{"formula": "Ge3Si3N8", "sg": "R3", "case": "Al substituting for Si, 1 in 6", "xc": "PBE", "net spin magnetization integrated over the cell [Bohr magnetons]": 0.999, "maximum spin magnetic moment on a single atom [Bohr magnetons]": 0.084}
{"formula": "Li3Mg2", "sg": "P-1", "case": "neutral lithium vacancy defect (next to 10 Li and 4 Mg), 35-site supercell, μ_Li at the Li-rich limit", "xc": "PBE", "formation energy E_f [eV]": 0.69}
{"formula": "TaNbW2O8", "sg": "Cmm2", "case": "(010) surface plane, film thickness 10.5 Å", "xc": "PBEsol", "average nearest-neighbor distance ⟨dNN⟩ [Å]": 1.957, "vertical distance between the film's topmost and bottommost nuclei [Å]": 9.749, "minimum interatomic distance [Å]": 1.869}
{"formula": "Sn2GeSiO8", "sg": "Pm", "xc": "PBEsol", "unit-cell parameter a [Å]": 4.503, "b-axis lattice constant [Å]": 3.015, "cell parameter along the c axis [Å]": 9.169}
{"formula": "Mo4S4SeTe3", "sg": "P3m1", "xc": "PBE+D3(BJ)", "unit-cell parameter a [Å]": 3.293, "cell parameter along the c axis [Å]": 25.55}
{"formula": "MgCd3Zn2O6", "sg": "P3m1", "case": "neutral O vacancy (site 5 of 6), 36-atom cell, from the pure elements", "xc": "SevenNet-0 (machine-learned potential)", "formation energy E_f [eV]": 2.31}
{"formula": "Ti5CN4", "sg": "R-3m", "case": "O substituting for N (site 2 of 2), 25% O", "xc": "PBE", "N(E) within ~0.4 eV of EF [states/eV per atom]": 0.457}
{"formula": "Al3N2As", "sg": "Imm2", "case": "(100) surface, 6.6 Å film", "xc": "PBE+D3(BJ)", "IP [eV]": 5.21}
{"formula": "rutile-type CaBr2", "sg": "P42/mnm", "case": "(001) surface, 4.4 Å film", "xc": "r2SCAN", "calculated E_gap [eV]": 5.49}
{"formula": "InGaS2", "sg": "P-3m1", "case": "neutral indium self-interstitial, +0.75% biaxial (0001) strain, 32-atom supercell, elemental reference states", "xc": "PBE+D4", "remark": "doubtful: it includes the strain energy of another functional's geometry", "formation energy E_f [eV]": 1.59}
{"formula": "HfSnS4", "case": "(110) film, about 8 Å thick ({100} on the underlying cubic axes)", "xc": "HSE06@PBE", "calculated direct gap Eg,dir [eV]": 1.810}
{"formula": "BaSeO3", "sg": "P21/m", "case": "(010) surface plane, film thickness 8.5 Å", "xc": "PBEsol", "IP [eV]": 5.98}
{"formula": "Bi2Te3", "sg": "R-3m", "case": "neutral tellurium vacancy defect (3-fold site), 35-site supercell, μ_Te at the Te-rich limit", "xc": "r2SCAN+D4", "remark": "doubtful: it includes the strain energy of another functional's geometry", "formation energy E_f [eV]": 1.67}
{"formula": "PbAs2O6", "sg": "P-31m", "case": "(11-20) surface, 7.5 Å film", "xc": "PBE", "electron affinity [eV]": 4.39}
{"formula": "bcc Ta", "case": "(001) surface plane, film thickness 16.6 Å", "experimental value": "work function = 4.15 eV (single crystal, (001) face)", "xc": "PBE", "electron work function [eV]": 3.82}
{"formula": "Cd3Hg3S3TeSe2", "sg": "P31m", "xc": "PBE", "calculated E_gap [eV]": 0.00}
{"formula": "CrAl5", "sg": "P6322", "xc": "PBE", "unit-cell parameter a [Å]": 4.829, "cell parameter along the c axis [Å]": 8.756}
{"formula": "Li4TiO4", "sg": "Cmcm", "case": "antimony at the titanium position, 1 out of 4", "xc": "PBE", "unit-cell parameter a [Å]": 8.142, "b-axis lattice constant [Å]": 7.421, "cell parameter along the c axis [Å]": 6.194, "mean dopant–neighbour distance over the 4 closest atoms [Å]": 2.006, "change in cell volume per atom [%]": 2.216}
{"formula": "alpha-cristobalite SiO2", "sg": "P41212", "case": "(100) surface, 10.1 Å film", "experimental value": "SiO2 (amorphous): ionisation energy = 9.4 eV", "xc": "AM05", "IP [eV]": 6.99}
{"formula": "C54 TiGe2", "sg": "Fddd", "case": "(010) surface plane, film thickness 13.0 Å", "xc": "r2SCAN", "electron work function [eV]": 4.61}
{"formula": "FeB4", "sg": "Pnnm", "case": "molybdenum at the iron position, 1 out of 8", "xc": "PBE", "unit-cell parameter a [Å]": 4.613, "b-axis lattice constant [Å]": 5.350, "cell parameter along the c axis [Å]": 2.981, "mean dopant–neighbour distance over the 12 closest atoms [Å]": 2.226, "change in cell volume per atom [%]": 2.508}
{"formula": "Ga2Al3P3As2", "sg": "Imm2", "xc": "LDA", "remark": "doubtful", "average electron effective mass [m_0]": 0.39}
{"formula": "MgZn2Te3", "sg": "Imm2", "case": "(100) surface, 10.9 Å film", "xc": "r2SCAN", "calculated E_gap [eV]": 2.44}
{"formula": "HfZrNi2Sn2", "sg": "R3m", "case": "neutral nickel vacancy defect (next to 1 Hf, 4 Sn and 3 Zr), 24 atoms per supercell", "xc": "LDA", "mean radial displacement of the defect's first coordination shell (positive outward) [Å]": -0.044, "maximum displacement of a host atom from its unrelaxed position [Å]": 0.090}